Calculated properties

| crystal | symmetry | functional | remark | mixing enthalpy with respect to Pnma HfMoSi and Pnma ZrMoSi [meV/atom] |
|---|---|---|---|---|
| orthorhombic Mo₂ZrHfSi₂ | Pmn2₁ | SCAN+rVV10 | doubtful: it includes the strain energy of another functional's geometry | 1.793 |